First-principles data

compound, symmetry, system, method, remark, result
amorphous InGaZnO_x (In/Ga/Zn molar ratio 10/1/1), -, "In atom (bonded to 6 O; 3.82 Å from the defect) at an O vacancy (charge 0; the missing O was bonded to 4 In; nearest metals In at 1.9 Å, In at 2.1 Å, In at 2.3 Å, In at 2.3 Å and In at 3.4 Å)", DFT (r2SCAN), "such values missed their lab check, which had only other elements; a learned potential made the glass; the sign means little, as η is near 1", QCC C_Q for In-115 -202 MHz; EFG asymmetry parameter η 0.94
silyl-transfer reaction AlH(CH3)2 + SiHCl3 → Al(SiCl3)(CH3)2 + H2 in the gas phase, -, -, ωB97M-V//ωB97X-D3(BJ), -, Eckart tunnelling correction κ for the highest-energy TS at 100 °C 2.7; Eckart tunnelling correction κ for the highest-energy TS at 200 °C 1.8; Eckart tunnelling correction κ for the highest-energy TS at 300 °C 1.5; Eckart tunnelling correction κ for the highest-energy TS at 400 °C 1.3
La3Pt4, R-3, r2SCAN lattice parameters and atomic positions, hybrid DFT (HSE06), -, areal ballistic conductance for transport normal to the (0001) plane 0.335 ×10¹⁵ S/m²; areal ballistic conductance for transport normal to the (10-10) plane 0.225 ×10¹⁵ S/m²; areal ballistic conductance for transport normal to the (11-20) plane 0.222 ×10¹⁵ S/m²; areal ballistic conductance for transport normal to the (10-11) plane 0.315 ×10¹⁵ S/m²
low-density a-InGaZnO4 (ρ = 4.75 g/cm³), -, "O atom (bonded to 1 In and 2 Ga; 3.46 Å from the defect) at an O vacancy holding one H (charge -1; as H on metal; the missing O was bonded to 2 In and 1 Ga; nearest metals Ga at 1.7 Å, In at 2.6 Å, Ga at 3.2 Å, Zn at 3.3 Å and In at 3.5 Å)", DFT (r2SCAN), "such values missed their lab check; a learned potential made the glass; it may ionize in a larger cell; metals trap two of the electrons, and in HSE06 such forms are almost never as stable as charge +1", ¹⁷O quadrupole coupling C_Q (eQV_zz/h) 4.67 MHz; EFG asymmetry parameter η 0.30
α-MoO3(010)-supported Rh_3 cluster (bare support), -, non-reacted adsorption configuration, r2SCAN+rVV10, this method missed its lab check; may include a change of the surface itself; an atom lies within the surface, energy of the heaped or upright form less the flat-lying form 0.22 eV
gaseous BCl2, -, -, PBE0-D3(BJ), -, B-Cl bond length (central atom to ligand) 1.719 angstrom; q_IAO of the central B 0.02 e; net Bader charge on the B center 1.42 e
the aqueous cleavage of the Si-N bond of Si(NH2)2F-NHSiH3 (a cluster model of silicon nitride) by NH2OH (by its O), -, "3 further explicit waters, etchant at 1 mol/L, associative path", ωB97M-V/C-PCM//B3LYP-D4, this method missed its lab check, "complexation free energy at 25 °C (reactant complex minus separated reactants) 33.7 kJ/mol; G_rel of the 1st TS (forming Si–O bond, 25 °C, zero at separated reactants) 47.7 kJ/mol; ΔG(INT1, adduct) at 25 °C relative to separated reactants 34.9 kJ/mol; ΔG‡(TS2, H transfer) measured from the separated reactants at 25 °C 36.8 kJ/mol; free energy of intermediate 2 (an adduct) with respect to the isolated reactants at 25 °C 39.0 kJ/mol; free energy of adduct intermediate IM3 with respect to the isolated reactants at 25 °C -10.9 kJ/mol"
the reaction CH3CH* → CH3* + CH* on Si-terminated Mo5Si3(110), -, -, harmonic transition-state theory on rev-vdW-DF2, this method missed its lab check on barriers, log10 of the forward rate constant in s⁻¹ at 200 °C -3.6; log10 of the forward rate constant in s⁻¹ at 300 °C -0.7; log10 of the forward rate constant in s⁻¹ at 400 °C 1.4; log10 of the backward rate constant in site⁻¹ s⁻¹ at 300 °C and unit coverages -2.5
the (111) surface of non-polar orthorhombic (Pbcn) ZrO2, -, "bare, lowest termination found", r2SCAN+rVV10, not checked against measurements; the Pbcn crystal isn't quite a minimum, surface energy 1.54 J/m²
isolated neutral Rb–Nb atom pair, -, "lowest state found, E(AB) − E(A) − E(B)", scalar-relativistic MP2, "not checked against measurements; less sure, as one determinant describes the pair poorly", interaction energy at a separation of 2.2 Å 1.568 eV; interaction energy at a separation of 2.4 Å 0.506 eV; interaction energy at a separation of 2.6 Å 0.001 eV; interaction energy at a separation of 2.8 Å -0.232 eV
amorphous In-Ga-Zn oxide (In:Ga:Zn = 1:1:2), -, "Zn atom (bonded to 4 O; 3.59 Å from the defect) at an O vacancy holding one H (charge +1; as H on metal; the missing O was bonded to 1 In and 3 Zn; nearest metals Zn at 1.8 Å, In at 2.1 Å, Zn at 2.3 Å, Zn at 2.5 Å and Zn at 3.6 Å)", DFT (r2SCAN), "not checked against measurements; a learned potential made the glass; without the cell's charged background, about 0.2 eV higher per unit of positive charge; with the core hole its sign may differ", initial-state chemical shift of the Zn 1s binding energy from its mean in the defect-free film 0.28 eV; change in the atom's initial-state Zn 1s binding energy on introducing the defect 0.04 eV
one added water molecule (whole or as two hydroxyls) in amorphous In-Zn oxide (In:Zn = 1:1), -, "at a site beside a void where it rests at charge 0 as two hydroxyls, with O bonded to Zn at 1.99 Å, Zn at 2.12 Å, Zn at 2.47 Å, and O bonded to Zn at 2.02 Å, In at 2.22 Å, Zn at 2.36 Å", HSE06 (relaxed in HSE06), "a learned potential made the glass; not checked against measurements, and a related check on crystals missed; one site in one model", relative energy of the two-OH form (intact molecule taken as zero) -0.83 eV
gaseous TiMeF2⁺, -, "singlet, cation of: difluoro(methyl)titanium", ωB97X-D3(BJ), -, internuclear separation R(Ti–C) 1.969 angstrom; r(Ti-F) (center to ligand) 1.706 angstrom; θ_C-Ti-F 106 °; angle between two Ti–F bonds 116 °
the reaction Ti(CH3CH(CH3)O)3(NH2)* + H* → Ti(CH3CH(CH3)O)2(NH2)* + CH3CH(CH3)OH* on N/Ti-terminated TiN(100), -, -, harmonic transition-state theory on rev-vdW-DF2, "this method missed its lab check on barriers; the saddle is only one stage's, and another may be higher; DFT didn't follow the whole path", base-10 logarithm of the per-site forward rate constant in s⁻¹ at 200 °C and unit coverages -6.9; base-10 logarithm of the per-site forward rate constant in s⁻¹ at 300 °C and unit coverages -3.2; base-10 logarithm of the per-site forward rate constant in s⁻¹ at 400 °C and unit coverages -0.6; log10 of the backward rate constant in site⁻¹ s⁻¹ at 300 °C and unit coverages 10.0
beta-N4Si3, -, "interstitial platinum (Pt_i), total magnetic moment 1 μB for q = +1 and 0 μB for q = 0", DD-r2SCAN, "the carrier changes its orbital on the way; one vibration describes it poorly; from an extrapolated curve; such barriers missed their lab check, and real ones can be far lower", "classical activation energy for hole capture at charge 0, from the CC diagram 0.55 eV"
splitting of the Si–O linkage of Si(NH2)2(OH)-OSiH3 (a molecular model of silicon oxynitride) by the HF2⁻ anion in aqueous media, -, "associative attack at 1 molar etchant, with 3 more water molecules included explicitly", r2SCAN-D4/SMD//B3LYP-D4, this method missed its lab check, "free energy of adduct intermediate IM3 with respect to the isolated reactants at 25 °C -46.3 kJ/mol; relative Gibbs energy of TS4 (Si-O bond breaking, 25 °C, separated reactants set to zero) 20.5 kJ/mol; Gibbs free energy change from the separated reactants to the product complex at 25 °C -42.6 kJ/mol"
substitutional Sb on the Si site at the CoSi2(111)/3C-SiC(111) coincidence interface (both sides Si-terminated), -, "solute in place of Si, 2.3 Å away from the interface plane, areal density one solute per 1.10 nm², 9:13 cell matching, rotation angle 13.9°, SiC in-plane strains of 1.5% and 1.5%", DFT (r2SCAN), "not checked against measurements; an idealized interface, with no sites tried inside the SiC", segregation energy from substitutional solution in the CoSi2 bulk (negative when the solute is bound) -0.18 eV
CCHCHCHC(ads) → CCHCHCC(ads) + H(ads) on the Mo(110) surface, -, -, RPBE//rev-vdW-DF2, -, activation energy (Ea) relative to the adsorbed reactant state 0.72 eV
reaction AlH(dmap)* → AlH* + dmap* on Cu(111), -, dmap: 1-dimethylamino-2-propoxide, harmonic transition-state theory on r2SCAN+rVV10//rev-vdW-DF2, the same calculation in rev-vdW-DF2 missed its lab check on barriers; the saddle has no imaginary mode on a rigid slab; DFT didn't follow the whole path, log10 of the forward rate constant in s⁻¹ at 200 °C -4.7; log10 of the forward rate constant in s⁻¹ at 300 °C -1.7; log10 of the forward rate constant in s⁻¹ at 400 °C 0.5; log10 of the backward rate constant in site⁻¹ s⁻¹ at 300 °C and unit coverages 9.0
OH-covered 4H-SiC(0001) (one OH on each outermost Si), -, "etch step (*C)3Si(OH) + HF(g) → (*C)2SiF(OH) + *CH (HF breaking the Si-C back bond), simulation cell of 0.98 nm²", r2SCAN+rVV10, on the hexagonally stacked one of this polytype's two terraces, change in outward dipole moment per cell from the initial surface to the adsorbed products -0.09 e Å
elementary step H2* + Br* → HBr* + H* on TaSi2(10-12) with Si termination, -, -, RPBE//rev-vdW-DF2, not checked against measurements, "reaction energy relative to isolated adsorbed species, without coadsorbate interactions 0.83 eV"
the aqueous half-reaction [MoOF4(H2O)] + H⁺ + e⁻ ⇌ [MoOF3(HF)(H2O)], -, -, ωB97M-V/C-PCM//B3LYP-D4 with no outer waters, the same calculation in ωB97M-V/SMD missed its lab check, standard electrode potential relative to the standard hydrogen electrode (SHE) 0.39 V
PdAl, P213, "(210) surface, outer planes as cut: AlPd/AlPd/Pd/Al at depths of 0.0/1.5/1.7/1.8 Å", rev-vdW-DF2, not checked against measurements, specific surface energy 2.06 J m⁻²
amorphous SiO2 with a surface OH density of 4.1 nm⁻², -, "C atom (in a molecule with no bond to the surface; bonded to 2 H, N and C) of intact adsorbed BuNH2, surface concentration Γ = 0.69 nm⁻²", r2SCAN ΔSCF on r2SCAN+rVV10 geometries, "not checked against measurements; one small patch, and a learned potential made the glass; the surface is metastable, as it has a lower form", "core-level C 1s binding-energy shift (relative to C bonded to 2 H, N and C in gaseous BuNH2) 0.10 eV; initial-state part of the C 1s shift (relative to C bonded to 2 H, N and C in gaseous BuNH2) 0.79 eV; final-state (screening) part of the C 1s shift (relative to C bonded to 2 H, N and C in gaseous BuNH2) -0.69 eV"